Calculated properties

formula & space group & case & theory & remark & result \\
\hline
PdSi & Pnma, no. 62 & 0.2 atomic percent excess silicon & PBEsol + transition-state theory with r2SCAN vibrations & the same calculation in r2SCAN missed its lab check on diffusion in compounds; a lower path may exist & Arrhenius activation energy of the a-axis net-transport diffusion coefficient (not the tracer one) of Si at 300 °C 2.55 eV; base-10 logarithm of the net-transport diffusion coefficient of silicon along [100], as distinct from its tracer value, in cm²/s at 100 °C -34.5; base-10 logarithm of the net-transport diffusion coefficient of silicon along [100], as distinct from its tracer value, in cm²/s at 300 °C -23.8; base-10 logarithm of the net-transport diffusion coefficient of silicon along [100], as distinct from its tracer value, in cm²/s at 400 °C -20.4 \\
amorphous In-Ga-Zn oxide (In:Ga:Zn = 2:2:1) & - & O atom (bonded to 4 In; 3.00 Å from the defect) at interstitial H (charge -1; as H on metal; nearest metals Ga at 1.6 Å, In at 2.7 Å, Zn at 2.8 Å, In at 3.1 Å and Ga at 3.5 Å) & HSE06 on r2SCAN geometries & such values missed their lab check; a learned potential made the glass; usually not the lowest form at this charge; includes a lasting rearrangement of the glass & ¹⁷O quadrupolar coupling constant C_Q -2.22 MHz \\
Hf(OiPr)4 adsorbed on bare β-Mo2N(001) & - & associative (non-dissociative) adsorption at 0.69 nm⁻² & r2SCAN+rVV10 & this method missed its lab check; counts from the monomer, though the vapour can be largely dimers; the surface is metastable, as it has a lower form & adsorption energy E$_{ads}$ (negative = exothermic) -4.82 eV \\
baddeleyite-type HfO$_{2}$ & - & complex of a tin-for-hafnium substitution and the nitrogen interstitial, charge +3, atom: Sn with 6 O at 1.96 to 2.34 Å and 1 N at 2.29 Å, part of the defect & HSE06 ΔSCF on r2SCAN geometries & such values missed their lab check, which had only other elements & Sn 3d XPS chemical shift vs. Sn on the Hf site (q = 0) 0.71 eV \\
amorphous In-Ga-O with In:Ga = 1:1 & - & O atom (neighbours In at 2.14 Å (which has 5 O), In at 2.19 Å (6 O), In at 2.23 Å (6 O), In at 2.26 Å (6 O); 2.36 Å from the defect) at an O vacancy (charge +2; the missing O was bonded to 2 In and 1 Ga; nearest metals In at 2.1 Å, Ga at 2.5 Å, In at 2.6 Å, In at 3.2 Å and In at 3.3 Å) & r2SCAN ΔSCF & not checked against measurements; a learned potential made the glass; includes a lasting rearrangement of the glass; without the cell's charged background, about 0.2 eV higher per unit of positive charge & O 1s core-level shift (CLS) from the mean O binding energy in the pristine film 0.41 eV \\
thermal ALD of RhSi on Si-terminated MnP-type RhSi(011) (b < a < c) using Rh(CH$_{2}$CHCH$_{2}$)$_{3}$ followed by Si$_{3}$H$_{8}$ & - & doses: 10 Pa for 2 s then 100 Pa for 10 s, with 5 s purges & a mean-field microkinetic model on optB88-vdW//rev-vdW-DF2 (worse than guessing on published processes) & this model missed its lab check; growth from the precursor alone may be false; the precursor already loosens a ligand as it lands; the model has no sink for the precursor's carbon, so any that stays limits growth; self-limited growth, with solid SiC favoured & net Rh gain per ALD cycle at a substrate temperature of 100 °C 1.1 atoms/nm²; net Si gain per ALD cycle at a substrate temperature of 100 °C 1.5 atoms/nm² \\
reaction Sc(N(CH3)2)3(g) + 6 [AlH(CH3)2]2(g) → Al3Sc(s) + 9 Al(CH3)3(g) + 3 HCN(g) + 9 H2(g) & - & - & ωB97M-V with measured sublimation enthalpies and rev-vdW-DF2's formation energy of the solid & this method missed its lab check & reaction enthalpy ΔH at T = 298 K 7.05 eV \\
one Ga atom on free-standing pristine monolayer 1H-MoTe2 & - & - & rev-vdW-DF2 on r2SCAN+rVV10 geometries & the same calculation in r2SCAN+rVV10 missed its lab check & E$_{b}$ at the lowest-energy site, relative to the free atom (positive = bound) 1.24 eV; E$_{TS}$ (through-sheet penetration, free atom = 0) 1.00 eV \\